Computed values

transition-state theory on optB88-vdW//r2SCAN+rVV10 gives the reaction Ru(EtCp)(NC4H4) → C11H12NRu* + H* (by C-H scission; Ru(EtCp)(NC4H4) = (ethylcyclopentadienyl)(pyrrolyl)ruthenium) at a full inhibitor layer of acetic acid (bound by AcOH → C2H3O2* + ½ H2; 7.6 per nm²), less one molecule per cell, on clean Ru(0001) (A = 1.57 nm², P = 10 Pa) (remark: not checked against measurements; the top may be a constrained point on the way into the layer; with estimated vibrations) an Arrhenius activation energy at 250 °C, relative to the adsorbed state of 1.74 eV, a log k (base 10, k in s⁻¹) for the surface reaction from the adsorbed state at 250 °C of -4.1, a log10 kr (reverse reaction, kr in s⁻¹) at 250 °C of 8.2 and a log10 of the probability of reaction per gas-surface collision at 250 °C of -15.6.

CCSD(T)//PBE0-D3(BJ) gives the gas-phase reaction B(OMe)3 + H2S → B(OMe)2(SH) + MeOH (remark: not checked against measurements; the barrier from the reactants' complex may be much higher) a HTS − ΣH(separated reactants) at 298 K, one step of 121.4 kJ mol⁻¹.

transition-state theory on rev-vdW-DF2//r2SCAN+rVV10 gives the reaction O-H* + Hf(NMe2)4 → O-Hf(NMe2)3* + HNMe2 (Hf(NMe2)4 = tetrakis(dimethylamido)hafnium) at a full inhibitor layer of butylphosphonic acid (bound by BuPO3H2 + OH* → PC4H10O3* + H2O; 5.4 per nm²), less one molecule per cell, on non-crystalline Al2O3 with 7.2 surface OH groups per square nanometer (A = 1.11 nm², P = 10 Pa) (remark: not checked against measurements; from a constrained structure, not a true saddle; one patch of a glass that a learned potential made; the reference layer relaxed to a lower form; the slab has a lower form; with estimated vibrations) a log k (base 10, k in s⁻¹) for the surface reaction from the adsorbed state at 250 °C of -49.9.

ωB97M-V//ωB97X-D3(BJ) gives gaseous SO2F (name: fluorodioxosulfur) a change in cation energy upon geometry optimization from the neutral structure of -1.31 eV and a negative-ion energy change on relaxing from the neutral's geometry of -0.82 eV.

optB88-vdW//r2SCAN+rVV10 gives the reaction Si-H* + Si2Cl6 → Si-Cl* + SiH(SiCl3)Cl2 on H-terminated Si(100)-(2×1), one H per surface dimer atom (lateral cell area: 1.18 nm²) (remark: not checked against measurements) a ΔE_rxn (separated reactants → adsorbed products) of -0.56 eV, a reaction energy to the fully separated products, referenced to the separated reactants of -0.04 eV and a product desorption energy of 0.52 eV.

ωB97M-V//ωB97X-D3(BJ) predicts that the gas-phase dissociative ionization e⁻ + VO2Br → VOBr⁺ + O + 2 e⁻ (remark: not checked against measurements; unsure, as CCSD(T) disagrees) has a 0 K thermochemical limit for the reaction of 13.75 eV.

ωB97M-V//ωB97X-D3(BJ) gives gaseous AlCl2(NHMe) (name: dichloro(methylamido)aluminium) a N 2p character of the orbital vacated on vertical ionization of 76 %, a H 1s character of the orbital vacated on vertical ionization of 11 % and a r_rms (ionized orbital, vertical ionization) of 1.4 Å.

r2SCAN-D4//ωB97X-D3(BJ) gives gaseous CrI (name: chromium monoiodide) (remark: not checked against measurements; includes a large, rough spin-orbit shift) an IP_vert of 7.89 eV and an adiabatic ionization potential of 7.89 eV.

optB86b-vdW on r2SCAN geometries gives Ni on Al's site in RuAl (Pm-3m) (remark: not checked against measurements) a Ni impurity formation energy, referenced to bulk Ni and bulk Al of 1.81 eV.

r2SCAN+rVV10 predicts that the band of the Hf-O stretch of OH bonded to Hf (one mode per cell) at the reacting site before the step O-H* + Hf(OMe)4 → O-Hf(OMe)3* + MeOH on (-111) facet of monoclinic HfO2 hydroxylated to 2.3 terminal and 2.3 bridging OH sites per nm² (lateral cell size 1.3 nm²) has a mean length of the bonds involved in the stretch of 2.037 Å and a Cartesian spring constant between the bonded atoms along the internuclear axis of 12.6 eV/Å².

scalar-relativistic PBE0 predicts that the krypton–mercury neutral-atom pair in isolation (state: lowest found, energy reference: free atoms) (remark: not checked against measurements) has an energy relative to the separated atoms at R = 2.4 Å of 1.778 eV, an energy relative to the separated atoms at R = 2.6 Å of 0.971 eV, an energy relative to the separated atoms at R = 2.8 Å of 0.524 eV, an energy relative to the separated atoms at R = 3 Å of 0.277 eV, an energy relative to the separated atoms at R = 3.25 Å of 0.118 eV and an energy relative to the separated atoms at R = 3.5 Å of 0.044 eV.

CCSD(T) with measured sublimation enthalpies gives the reaction IrCp(CO)2(g) + 1/2 CH3CH(CH3)OH(g) → Ir(s) + CpH(g) + 1/2 CH3C(CH2)OH(g) + 2 CO(g) an enthalpy change of the reaction at 298 K of 1.51 eV.